{"formula": "orthorhombic Ti3CN2 (010) surface", "sg": "#71", "xc": "RPBE", "RPBE adsorption energy of CO [eV]": -0.40}
{"formula": "Ru3Ir", "sg": "P63/mmc", "case": "(0001) surface", "xc": "RPBE", "RPBE adsorption energy of CO [eV]": -1.798}
{"formula": "Sr2LuIrO6", "sg": "P21/c", "case": "(001) surface", "xc": "RPBE", "RPBE adsorption energy of CO [eV]": -2.057}
{"formula": "In2AsTe3", "sg": "Immm", "case": "(010) surface", "xc": "RPBE", "remark": "relaxed again to a volume 9% larger than its try's", "RPBE adsorption energy of CO [eV]": -0.02, "RPBE adsorption energy of COOH [eV]": 0.27, "RPBE adsorption energy difference (CO minus COOH) [eV]": -0.29}